Simulation summary

Within HSE06, the complex formed by W replacing In and a vacant Zn site in InGaZnO4 (P2/m) (Ga and Zn ordered in rows, charge +2, spin 1/2, on the In site with 6 O at a mean 2.19 Å, about C1 symmetry, nucleus: In with 6 O at 2.13 to 2.29 Å, 3.27 Å from the atom with the most spin) (remark: not fully relaxed; the isotropic part lacks core polarization) is found to have a principal ¹¹⁵In hyperfine coupling constant of smallest magnitude of -11.7 MHz, an intermediate-magnitude principal value of the ¹¹⁵In hyperfine tensor of -12.1 MHz and an A(¹¹⁵In) principal value (largest in magnitude) of -12.4 MHz.
The complex formed by F replacing O and F in an interstitial position in c-In2O3 (charge +1, spin 1/2, about C1 symmetry, nucleus: In with 6 O at 2.09 to 2.22 Å, 2.09 Å from the atom with the most spin) was studied in HSE06 (remark: the isotropic part lacks core polarization), where its principal ¹¹⁵In hyperfine coupling constant of smallest magnitude equals -283 MHz, its intermediate-magnitude principal value of the ¹¹⁵In hyperfine tensor equals -295 MHz and its A(¹¹⁵In) principal value (largest in magnitude) equals -307 MHz.